{"compound": "LaYAl₂O₆", "space_group": "R32, No. 155", "system": "neutral yttrium-site vacancy, supercell of 40 atoms", "method": "PBE", "net spin magnetic moment per cell [μB]": 2.997, "highest spin moment of any atom [μB]": 0.268}
{"compound": "ordered GaP₀.₅Sb₀.₅", "space_group": "R3m, No. 160", "system": "mercury atom occupying a gallium lattice site (next to 1 P and 3 Sb), 1 of 16 replaced", "method": "PBEsol", "remark": "doubtful", "net spin magnetic moment per cell [μB]": 0.471, "highest spin moment of any atom [μB]": 0.050}
{"compound": "ordered AlP₀.₂₅As₀.₃₇₅Sb₀.₃₇₅", "space_group": "P3m1, No. 156", "system": "germanium atom occupying an arsenic lattice site (site 2 of 3), 11.1% Ge-doped", "method": "PBE", "remark": "doubtful", "net spin magnetic moment per cell [μB]": 0.125, "highest spin moment of any atom [μB]": 0.010}
{"compound": "Al2O3", "space_group": "R-3", "system": "neutral Al vacancy (site 3 of 3), 40-atom cell", "method": "r²SCAN", "net spin magnetic moment per cell [μB]": 3, "highest spin moment of any atom [μB]": 0.576}
{"compound": "TiWCN", "space_group": "P3m1, No. 156", "system": "zirconium atom occupying a titanium lattice site, 11.1% Zr-doped", "method": "LDA", "remark": "doubtful", "net spin magnetic moment per cell [μB]": 0.011}
{"compound": "ordered Hf₀.₇₅Ti₀.₂₅S₂", "space_group": "P2/m, No. 10", "system": "neutral titanium self-interstitial, supercell of 24 atoms", "method": "PBE+D3(BJ)", "remark": "doubtful", "net spin magnetic moment per cell [μB]": 0.115, "highest spin moment of any atom [μB]": 0.046}
{"compound": "ordered Ge₀.₅Si₀.₅O₂", "space_group": "Cmmm, No. 65", "system": "nitrogen atom occupying an oxygen lattice site (next to 1 Ge and 2 Si), doped with 25% nitrogen and biaxially strained by +2% in the (001) plane (tetragonal {001})", "method": "PBE+SOC", "net spin magnetic moment per cell [μB]": 1, "highest spin moment of any atom [μB]": 0.600}
{"compound": "hafnium germanate (HfGeO₄)", "space_group": "Cmmm, No. 65", "system": "nitrogen atom occupying an oxygen lattice site (next to 1 Ge and 2 Hf), 6.25% N-doped", "method": "AM05", "net spin magnetic moment per cell [μB]": 0.999, "highest spin moment of any atom [μB]": 0.474}
{"compound": "half-Heusler ScNiSb", "space_group": "F-43m, No. 216", "system": "neutral antisite scandium on the nickel sublattice, supercell of 24 atoms", "method": "PBEsol", "remark": "doubtful", "net spin magnetic moment per cell [μB]": 0.371, "highest spin moment of any atom [μB]": 0.061}
{"compound": "ScGa₂AlO₆", "space_group": "R3, No. 146", "system": "neutral aluminum-site vacancy, supercell of 40 atoms", "method": "PBE", "net spin magnetic moment per cell [μB]": 3, "highest spin moment of any atom [μB]": 0.254}
{"compound": "boron monoarsenide (BAs)", "system": "germanium atom occupying a boron lattice site in a sheet, 1 of 16 replaced", "method": "PBEsol", "net spin magnetic moment per cell [μB]": 1, "highest spin moment of any atom [μB]": 0.201}
{"compound": "L21 TaFe₂Al", "system": "cobalt atom occupying an iron lattice site, 1 of 16 replaced", "method": "PBEsol", "remark": "doubtful: the moment doesn't fit the electron count, so bands are partly filled on this k-mesh", "net spin magnetic moment per cell [μB]": 0.832, "highest spin moment of any atom [μB]": 0.306}